{"compound": "ligand redistribution CrO₂Cl₂(g) + AlH(CH₃)₂(g) → CrH(O)₂Cl(g) + Al(CH₃)₂Cl(g)", "method": "ωB97X-D3(BJ)", "length of the first reactant's chromium–chlorine bond undergoing reaction [Å]": 2.11, "first-reactant Mayer bond order for the Cr–Cl bond that undergoes reaction": 1.05, "Hirshfeld charge of Cr in the first reactant [e]": 0.70, "second reactant's reacting Al–H bond length [Å]": 1.59, "Mayer bond order (MBO) of the reactive Al–H bond in the second reactant": 0.94, "Hirshfeld charge of the aluminum atom in the second reactant [e]": 0.55}